Simulation summary

compound, space group, system, method, calculated Eg (LDA) [eV], observed
intermetallic LaPt₃, "Pm3̄m, No. 221", compare: elements, DFT-LDA, 0.00, -
lanthanum ruthenium phosphide LaRu₂P₂, "I4/mmm, No. 139", compare: elements, DFT-LDA, 0.00, "band gap 0 eV (a metal, no gap)"
B2 LuAu, "Pm3̄m, No. 221", compare: structure, DFT-LDA, 0.00, "band gap 0 eV (CsCl type, a metal, no gap)"